| Crystal | Space group | Case | Theory | Electronic density of states near the Fermi level (within about 0.2 eV) [states/eV per atom] |
|---|---|---|---|---|
| LaIrGe | P213 | (001) surface, 9.7 Å film | vdW-DF2 | 0.618 |